Simulation summary

Task: estimate the strained cells' stresses (r2SCAN+rVV10) result for Al₂S₂Se₂Zn in C2.
Answer: longitudinal modulus used as AMSET input 91 GPa

Task: estimate the strained cells' stresses (r2SCAN+rVV10) result for BiO₂Rb in C2/c.
Answer: longitudinal modulus used as AMSET input 55 GPa

Q: What does strained cells' stresses (r2SCAN+rVV10) give for AlSb?
A: The longitudinal modulus used as AMSET input is 100 GPa.

Q: What does strained cells' stresses (r2SCAN+rVV10) give for spinel MgSc₂Te₄?
A: The longitudinal modulus used as AMSET input is 71 GPa.

Task: estimate the strained cells' stresses (r2SCAN) result for Br₂GeSr₃ in Immm.
Answer: longitudinal modulus used as AMSET input 47 GPa

Q: What does strained cells' stresses (r2SCAN) give for InPSeZn in R3m?
A: The longitudinal modulus used as AMSET input is 106 GPa.

Q: What does strained cells' stresses (r2SCAN+rVV10) give for In₂Te₆Zn₃ in C2 (temperature: 900, bands: hse06, carriers: holes, doping: 19)?
A: The longitudinal modulus used as AMSET input is 63 GPa.

Task: estimate the strained cells' stresses (r2SCAN) result for Ruddlesden–Popper Ba₃O₇Sn₂.
Answer: longitudinal modulus used as AMSET input 217 GPa

Q: What does strained cells' stresses (r2SCAN+rVV10) give for Ca₃CdO₄ in Cmmm?
A: The longitudinal modulus used as AMSET input is 225 GPa.

Task: estimate the strained cells' stresses (r2SCAN+rVV10) result for K2ThS3 in C2/m (temperature: 600, carriers: electrons, doping: 19).
Answer: longitudinal modulus used as AMSET input 67 GPa

Q: What does strained cells' stresses (r2SCAN+rVV10) give for BeAl2SiN4 in I-42m?
A: The longitudinal modulus used as AMSET input is 420 GPa.

Task: estimate the strained cells' stresses (r2SCAN) result for Ag2GaAlO4 in P-3m1 (temperature: 300, bands: hse06, carriers: holes, doping: 19).
Answer: longitudinal modulus used as AMSET input 242 GPa